First-principles data

## α-AlF3(01-12) at its fivefold site, reaction Al* + 3 F* + 2 CH4(g) → Al vacancy + AlF(CH3)2(g) + 2 HF(g) at a top Al atom (originally bonded to 5 F), 1.92 nm² cell
r2SCAN+rVV10 results
remark: this method missed its lab check on which materials etch
overall reaction energy per atom removed: 9.50 eV

## F-covered monoclinic HfO₂(1̄11), 18.3 F atoms/nm², reaction Hf* + 4 F* + C2H6(g) → Hf vacancy + HfF3(C2H5)(g) + HF(g) at a top Hf atom (originally bonded to already come out onto the surface, 6.3 Å from its site, and has 6 F), restructured surface, 1.31 nm² supercell
ωB97M-V//r2SCAN+rVV10 results
remark: r2SCAN+rVV10 missed its lab check on which materials etch; the surface has many rebuilt forms, and lower ones may exist; the surface is metastable, as it has a lower form
overall reaction energy per atom removed: 5.25 eV

## CoCl₂(s) (space group R-3m), etch reaction CoCl2(s) + pyridine(g) → CoCl2(py)(g) (py = pyridine)
rev-vdW-DF2//r2SCAN+rVV10 results
remark: only r2SCAN+rVV10 has a lab check's verdict
overall reaction energy per atom removed: 0.57 eV

## HfF4(100) with one added HfF4 unit, reaction Hf* + 4 F* + 2 HCl(g) → HfF2Cl2(g) + 2 HF(g) at the added Hf atom (originally bonded to 6 F), 1.52 nm² cell
HSE06-D3(BJ)//r2SCAN+rVV10 results
remark: r2SCAN+rVV10 missed its lab check on which materials etch
overall reaction energy per atom removed: 1.94 eV